Computed values

* bare, unpassivated (-111) surface of the monoclinic polymorph of HfO2, F atom (bonded to C; one of 2 alike) of intact adsorbed CHF3, surface concentration Γ = 0.76 nm⁻²: HSE06 ΔSCF on r2SCAN+rVV10 geometries (remark: not checked against measurements) core-level F 1s binding-energy shift (relative to F bonded to C in gaseous CHF3) -0.37 eV
* bare, unpassivated (-111) surface of the monoclinic polymorph of ZrO2, F atom (bonded to C; one of 3 alike) of intact adsorbed CF3COOH, surface concentration Γ = 0.75 nm⁻²: r2SCAN ΔSCF on r2SCAN+rVV10 geometries (remark: not checked against measurements; at best metastable, as a reacted form is lower; a bond of the surface opens) core-level F 1s binding-energy shift (relative to F bonded to C in gaseous CF3COOH) -1.81 eV, initial-state part of the F 1s shift (relative to F bonded to C in gaseous CF3COOH) -0.69 eV, final-state (screening) part of the F 1s shift (relative to F bonded to C in gaseous CF3COOH) -1.12 eV